Simulation summary

2H-silver aluminium oxide, Co_{Al} defect, 1 of 8 replaced | HSE06 | substitution energy 4.26 eV
Sc3Rh2In3 (P-62m), Al_{In} defect, 1 of 9 replaced | rev-vdW-DF2 (remark: doubtful: it includes the strain energy of another functional's geometry) | substitution energy -0.01 eV
MnFeSn4 (I422), Cd_{Mn} defect, 1 of 4 replaced | r²SCAN+rVV10 | substitution energy 1.22 eV
La4BiAs2Se (P2/m), Sb substituting for Bi, 1 in 4 | MACE-MPA-0 (machine-learned potential) | substitution energy -0.54 eV
GaAlNP (Cm), Sb_{P} defect (site 2 of 3), 1 of 9 replaced | r2SCAN | substitution energy 2.76 eV
CuGa4Al (I4/mcm), Ge substituting for Al, 1 in 4 | PET-MAD-S 1.6 (machine-learned potential) | substitution energy 0.67 eV
Fe4Pt (I4/m), Zn_{Pt} defect, 1 of 5 replaced | BEEF-vdW (remark: doubtful: it includes the strain energy of another functional's geometry) | substitution energy 0.47 eV
SrCa6Mg2 (P4/mmm), Cd_{Ca} defect (site 2 of 3), 1 of 24 replaced | r2SCAN | substitution energy -0.32 eV
Sr4OCl6 (P63mc), Ba substituting for Sr (10-fold site), 1 in 16 | r2SCAN | substitution energy -0.09 eV
Ti2Sn (P63/mmc), Mg substituting for Sn, 1 in 12 | r2SCAN (remark: doubtful) | substitution energy 1.72 eV
Cs2PtH4 (P42/mnm), Fe substituting for Pt, 1 in 4 | r2SCAN | substitution energy 2.88 eV
Ga2SiS (I-42d), Zn_{Ga} defect, 1 of 20 replaced | PET-OMat-S (machine-learned potential) | substitution energy 0.38 eV
SrBi2O4 (C2/m), Pd_{Bi} defect (site 2 of 2), 1 of 8 replaced | LDA (remark: doubtful: it includes the strain energy of another functional's geometry) | substitution energy 2.63 eV
A15 Nb3Pt (Pm-3n), Be_{Pt} defect, 1 of 8 replaced | HSE06 | substitution energy 1.50 eV
Co2AlSi2 (P-3m1), In substituting for Co, 1 in 12 | r2SCAN | substitution energy 3.93 eV
Sc3N2 (P-3m1), P substituting for N, 1 in 14 | PBEsol | substitution energy 2.54 eV
CaF2-type nickel disilicide, Mg_{Ni} defect, 1 of 16 replaced | LDA (remark: doubtful: it includes the strain energy of another functional's geometry) | substitution energy 4.35 eV
Rh5Sn3 (Cmmm), Sb_{Sn} defect (8-fold site), 1 of 12 replaced | HSE06 | substitution energy 0.01 eV
fergusonite lutetium orthotantalate (C2/c), Fe_{Ta} defect, 1 of 4 replaced | PBEsol | substitution energy 7.40 eV
AlN (R3m), As substituting for N (site 2 of 5), 1 in 35 | SCAN (remark: doubtful: it includes the strain energy of another functional's geometry) | substitution energy 5.76 eV
Y2AgZn4Al3 (C222), Mg substituting for Zn (site 2 of 3), 1 in 12 | BEEF-vdW (remark: doubtful: it includes the strain energy of another functional's geometry) | substitution energy 0.52 eV
LiZrPdAl (F-43m), Ta_{Zr} defect, 1 of 8 replaced | HSE06 (remark: doubtful: it includes the strain energy of another functional's geometry) | substitution energy 1.91 eV
Ga3Al3PAs5 (Pmm2), Si_{Ga} defect (next to 3 As and 1 P), 1 of 6 replaced | PET-OMat-S (machine-learned potential) | substitution energy 1.02 eV
Pt3Ni3Ge2Si4 (Pmm2), Ga_{Si} defect (site 3 of 4), 1 of 16 replaced | r2SCAN (remark: doubtful: it includes the strain energy of another functional's geometry) | substitution energy -0.36 eV
ZnGa2SnN4 (Pmm2), substitutional vanadium on the Sn site, 1 of 4 replaced | r2SCAN | substitution energy -2.04 eV
Sr2Ni3AuSb4 (C222), Si substituting for Sb (site 1 of 3), 1 in 12 | HSE06 | substitution energy 0.31 eV
BaCuBi (P-6m2), Ag_{Cu} defect, 1 of 8 replaced | PBEsol | substitution energy -0.24 eV
SrIr5Zn7 (C2), Cd_{Zn} defect (next to 5 Ir, 1 Sr and 4 Zn), 1 of 14 replaced | PBEsol | substitution energy 0.50 eV
In3N2P (Cmc2_1), Mg_{In} defect (site 3 of 3), 1 of 12 replaced | PET-MAD-S 1.6 (machine-learned potential) | substitution energy -0.53 eV
ordered In0.25Ga0.25Al0.5P (I-42m), Ge_{Al} defect, 1 of 16 replaced | MS0 (remark: doubtful: it includes the strain energy of another functional's geometry) | substitution energy 2.74 eV
Ti2Ni9Sb (P4/mmm), Pb substituting for Sb, 1 in 4 | r²SCAN+SOC (remark: doubtful: it includes the strain energy of another functional's geometry) | substitution energy 1.04 eV
Ga5AlSb6 (Pmm2), In_{Ga} defect (site 2 of 3), 1 of 10 replaced | PBEsol | substitution energy 0.19 eV